Hf2Au2In (space group P42/mnm) was studied in MACE-MPA-0 (machine-learned potential), where its G_VRH equals 40.36 GPa, its Hill Young's modulus E_H equals 110.0 GPa, its second-order elastic constant C11 equals 169.3 GPa, its second-order elastic constant C12 equals 104.2 GPa, its second-order elastic constant C13 equals 114.2 GPa and its second-order elastic constant C33 equals 200.0 GPa. Within r2SCAN, Al4NPAs2 (space group No. 121) is found to have a G_VRH of 58.49 GPa, a Hill Young's modulus E_H of 147.3 GPa, a second-order elastic constant C11 of 156.0 GPa, a second-order elastic constant C12 of 75.74 GPa, a second-order elastic constant C13 of 76.31 GPa and a second-order elastic constant C33 of 148.3 GPa. Within PBEsol, SrAuBiSe3 (space group No. 11) is found to have a G_VRH of 19.26 GPa, a Hill Young's modulus E_H of 50.85 GPa, a ν_VRH of 0.320, a polycrystalline longitudinal sound velocity of 3.022 km/s, an aggregate shear-wave velocity V_S of 1.555 km/s and a θ_D^el of 176.4 K. Cu3NiSe4 (space group No. 215) was studied in MACE-MPA-0 (machine-learned potential), where its G_VRH equals 14.50 GPa, its Hill Young's modulus E_H equals 36.87 GPa, its second-order elastic constant C11 equals 39.51 GPa, its second-order elastic constant C12 equals 20.53 GPa, its second-order elastic constant C44 equals 19.27 GPa and its highest Γ-point phonon frequency of the simulation cell equals 199.2 cm⁻¹. Within MACE-MPA-0 (machine-learned potential), Hf12CoPt3 (space group Fm-3) is found to have a G_VRH of 14.93 GPa, a Hill Young's modulus E_H of 43.12 GPa, a highest Γ-point phonon frequency of the simulation cell of 145.3 cm⁻¹, a ΔH_mix relative to Hf3Pt (Pm-3n) and Hf3Co (Pm-3n) of -7.627 meV per atom and a ν_VRH of 0.444. Within SevenNet-0 (machine-learned potential), Ta2V2Si4As3P (space group No. 107) is found to have a G_VRH of 40.96 GPa, a Hill Young's modulus E_H of 112.0 GPa, a highest Γ-point phonon frequency of the simulation cell of 409.9 cm⁻¹, a ΔH_mix relative to TaVSi2As2 (P4mm) and TaVSi2P2 (P4mm) of 30.78 meV per atom, a ν_VRH of 0.366 and a polycrystalline longitudinal sound velocity of 5.059 km/s. Mn10FeCoNi8 (space group I4/m) was studied in PET-OMat-S (machine-learned potential), where its G_VRH equals 59.04 GPa, its Hill Young's modulus E_H equals 157.4 GPa, its highest Γ-point phonon frequency of the simulation cell equals 267.4 cm⁻¹, its ΔH_mix relative to Mn5FeNi4 (P4/m) and Mn5CoNi4 (P4/m) equals 0.938 meV per atom, its ν_VRH equals 0.333 and its polycrystalline longitudinal sound velocity equals 5.527 km/s. AgAuSb2Te2 (space group No. 8) was studied in PET-OMat-S (machine-learned potential), where its G_VRH equals 14.23 GPa, its Hill Young's modulus E_H equals 35.93 GPa, its ΔH_mix relative to AgSbTe (C2/m) and AuSbTe (C2/m) equals 3.531 meV per atom, its ν_VRH equals 0.262, its polycrystalline longitudinal sound velocity equals 2.402 km/s and its aggregate shear-wave velocity V_S equals 1.363 km/s. Ta2Nb3Ru (space group Cmmm) was studied in SevenNet-0 (machine-learned potential), where its G_VRH equals 15.18 GPa, its Hill Young's modulus E_H equals 44.40 GPa, its ν_VRH equals 0.463, its polycrystalline longitudinal sound velocity equals 4.336 km/s, its aggregate shear-wave velocity V_S equals 1.141 km/s and its θ_D^el equals 149.0 K. Cd2In2O5 (space group No. 160) was studied in MACE-MPA-0 (machine-learned potential), where its G_VRH equals 26.12 GPa, its Hill Young's modulus E_H equals 72.91 GPa, its second-order elastic constant C11 equals 157.9 GPa, its second-order elastic constant C12 equals 118.4 GPa, its second-order elastic constant C13 equals 79.59 GPa and its second-order elastic constant C33 equals 179.4 GPa. Within EAM (force field), Ta3Mo5 (space group No. 139) is found to have a G_VRH of 97.82 GPa, a Hill Young's modulus E_H of 258.1 GPa, a second-order elastic constant C11 of 372.0 GPa, a second-order elastic constant C12 of 165.2 GPa, a second-order elastic constant C13 of 177.8 GPa and a second-order elastic constant C33 of 355.6 GPa. CoPt5Ni4 (space group No. 123) was studied in SevenNet-0 (machine-learned potential), where its G_VRH equals 75.09 GPa, its Hill Young's modulus E_H equals 204.5 GPa, its second-order elastic constant C11 equals 370.9 GPa, its second-order elastic constant C12 equals 149.3 GPa, its second-order elastic constant C13 equals 214.2 GPa and its second-order elastic constant C33 equals 319.9 GPa. Within MACE-MPA-0 (machine-learned potential), BaSr2Au3Zn6Ga3 (space group No. 42) is found to have a G_VRH of 18.31 GPa, a Hill Young's modulus E_H of 49.03 GPa, a highest Γ-point phonon frequency of the simulation cell of 157.0 cm⁻¹, a ν_VRH of 0.339, a polycrystalline longitudinal sound velocity of 3.159 km/s and an aggregate shear-wave velocity V_S of 1.559 km/s. RhAsTe (space group No. 198) was studied in PBEsol, where its G_VRH equals 80.96 GPa, its Hill Young's modulus E_H equals 203.0 GPa, its second-order elastic constant C11 equals 280.9 GPa, its second-order elastic constant C12 equals 65.66 GPa, its second-order elastic constant C44 equals 66.83 GPa and its ν_VRH equals 0.254. Within PET-OMat-S (machine-learned potential), Zr6IrSb2 (space group No. 189) is found to have a G_VRH of 50.94 GPa, a Hill Young's modulus E_H of 132.6 GPa, a second-order elastic constant C11 of 177.6 GPa, a second-order elastic constant C12 of 86.33 GPa, a second-order elastic constant C13 of 79.81 GPa and a second-order elastic constant C33 of 158.4 GPa. Within PET-MAD-S 1.6 (machine-learned potential), Fr2Te3 (space group No. 36) is found to have a G_VRH of 5.65 GPa, a Hill Young's modulus E_H of 14.38 GPa, a ν_VRH of 0.273, a polycrystalline longitudinal sound velocity of 1.775 km/s, an aggregate shear-wave velocity V_S of 0.992 km/s and a θ_D^el of 90.51 K.